First-principles data

first intermediate in the aqueous cleavage of the Ge-N bond of GeF3-NHGe(OH)3 (a cluster model of the oxidised surface of a nitride of Ge) by HCl, 3 further explicit waters, etchant at 1 mol/L, its parts already together, associative path; at this point: adduct / B3LYP-D4/C-PCM / Ge-N distance (bond to the leaving group): 1.843 Å / Ge-Cl distance (new bond): 2.188 Å / angle between the new bond and the bond to the leaving group: 125 degrees